## double perovskite FeMoO₆Sr₂ (I4/m)
GGA-PBEsol results
computed band gap: 0.00 eV
experimental value: band gap = 0 eV (tetragonal double perovskite, metallic, no gap)

## CuGa2PS2 (I-4m2)
GGA-PBEsol results
remark: without LO-TO splitting
top optical phonon: 374 cm-1

## Ge₆S₂Se₃SnTe₂ (Imm2), pressurized to 1 GPa
r²SCAN results
volume: 24.1 Å³/atom

## BaSe₃Si (C2/m)
HSE results
remark: doubtful
hole mass (harmonic mean over directions): 1.043 m_e

## HgLi₂S₃SeSi (Cm), Cm ordering, 50% unlike pairs
GGA-PBEsol results
energy relative to the Cm order with 67% unlike pairs: 8.932 meV/atom

## C₄S₆ (P2₁/c), pressurized to 6 GPa
HSE06+D3(BJ) results
computed smallest direct gap: 1.715 eV

## B₂CNi₂Y (I4/mmm)
revTPSS results
density of states within about 0.2 eV of the Fermi level: 0.501 states/eV per atom

## intermetallic Pd₂Ni (P3̄m1)
GGA-PBEsol results
volume: 13.4 Å³/atom

## zirconium niobium gallium carbide ZrNbGaC (P6̄m2), P6̄m2 ordering, 0% unlike pairs
HSE results
density of states within about 0.4 eV of the Fermi level: 0.311 states/eV per atom

## TiMo2S2Se4 (P3m1)
r2SCAN+D3(BJ) results
volume: 20.5 Å³/atom

## vanadium chromium germanide V₃Cr₃Ge₂ (R32), (0001) biaxial strain, ε = -1.6%
optB88-vdW results
density of states within about 0.2 eV of the Fermi level: 0.495 states/eV per atom

## Fe7RhNi2 (P3m1)
v2-sregTM results
remark: doubtful
net moment: 0.57 μB/atom

## InNa₄S₈ScY₂ (C2/m)
r²SCAN results
onset of strong absorption (10 per μm): 3.037 eV
reflectance at 589 nm: 19.23 %
refractive index at 589 nm: 2.560
extinction coefficient at 589 nm: 0.060
refractive index at 193 nm: 2.379
extinction coefficient at 193 nm: 1.610

## intermetallic CoFeAl (I4mm)
revTPSS results
density of states within about 0.2 eV of the Fermi level: 0.625 states/eV per atom
mean Fermi velocity: 3.650 10⁵ m/s
spin polarisation near the Fermi level: -30.57 %
largest spin moment on one atom: 2.264 μB

## Ca2SrAl2As4 (C2/m)
HSE results
remark: doubtful: it includes the strain energy of another functional's geometry
energy of formation: -0.98 eV/atom

## Mn2GaS4 (Fd-3m)
r²SCAN results
remark: not the ground state
energy of formation: -0.94 eV/atom

## CuAl3As2Te2 (P-4m2)
r²SCAN results
elastic constant C33: 96.08 GPa
elastic constant C44: 41.28 GPa
Poisson's ratio (Hill average): 0.282
longitudinal speed of sound in a polycrystal: 4.934 km/s
transverse speed of sound in a polycrystal: 2.718 km/s
elastic Debye temperature: 308.3 K

## C10H10F2CdN6O2 (P-1)
r2SCAN+D3(BJ) results
remark: doubtful
mean electron mass: 3.37 m_e

## Y2Co6Al3B (P-6m2), -3% uniaxial strain along [0001]
MVS results
remark: doubtful
net moment: 0.27 μB/atom

## zirconium molybdenum chromium carbide Zr₂Mo₂CrC₅ (R3m), ε_[0001] = -1%, uniaxial
r²SCAN results
spin polarisation near the Fermi level: -1.91 %
largest spin moment on one atom: 2.189 μB
energy relative to the unstrained cell: 1.367 meV/atom
uniaxial stress, positive in tension: -4.039 GPa

## C₄H₄O₂ (P2₁), pressurized to 1.5 GPa
HSE06+D3 results
computed band gap: 4.90 eV

## spinel GeNi₂O₄
PBEsol+U results
largest spin moment on one atom: 1.730 μB
experimental value: ordered moment = 2.2 μB (cubic, for Ni, 4.2 K)

## L12 Fe3Pt (Pm-3m)
PET-OMat-S (machine-learned potential) results
shear modulus (Hill average): 38.85 GPa
Young's modulus (Hill average): 106.2 GPa
elastic constant C11: 153.9 GPa
elastic constant C12: 122.9 GPa
elastic constant C13: 122.5 GPa
elastic constant C33: 157.4 GPa

## Al₄As₂NSb (R3m)
GGA-PBEsol results
remark: doubtful: differences from other cells or methods may come from unequal k-meshes, smearings or other settings
density of states within about 0.2 eV of the Fermi level: 0.114 states/eV per atom